| crystal | symmetry | case | functional | remark | result |
|---|---|---|---|---|---|
| monoclinic ZrO2 | - | As-for-O substitution, on the O site with 3 Zr neighbours at a mean 2.09 Å, net spin 0 μB at charge +7 and 1 μB at charge +6 | DFT (r2SCAN) | it has rearranged away from the named sites; one charge is never the lowest (negative U); an unsure charge correction; such energies were too low in their lab check | vertical emission energy if radiative (electron capture at charge +7) 0.75 eV |
| wurtzite GaN | P6_3mc | defect pair of a Ga-site vacancy and a Fe-for-Ga substitution, net spin 6 μB at charge -2 and 5 μB at charge -3, in a metastable form at charge -3 | DD-r2SCAN | the spin is unsure; such values missed their lab check | vertical emission energy if radiative (electron capture at charge -2) 0.51 eV; vertical photoionization energy (electron release from charge -3) 1.80 eV; vertical emission energy if radiative (hole capture at charge -3) 1.89 eV; vertical photoionization energy (hole release from charge -2) 3.18 eV |